Compound & Case & Theory & Remark & C 1s XPS peak position on a binding-energy scale zeroed at the adsorbate-free surface's vacuum level and calibrated with one measured line [eV] \\
\hline
α-cristobalite SiO$_2$(101) surface with 4.9 Si-CH$_3$ groups per nm² & surface C atom (bonded to 3 H, and to O of the adsorbate; 0.3 Å above the adsorbate-free surface's top heavy atom) beside reacted atomic O (turned into CH3O (with CH3 from the slab, on Si)), adsorbed at an areal density of 0.61/nm² & PBEsol ΔSCF on r2SCAN+rVV10 geometries & its lab check passed, but had no case like this; other products may be lower & 291.50 \\